Simulation summary

P42/nmc tetragonal modification of Hf0.5Zr0.5O2, on a (111) polar-phase template at +1% epitaxial strain, in its own energetically favored orientation, one Hf16Zr16O64 quasirandom configuration by r2SCAN+rVV10 -> Born effective charge Z* of Hf (average) 5.30 e, Born effective charge Z* of Zr (average) 5.38 e, Born effective charge Z* of O (average) -2.67 e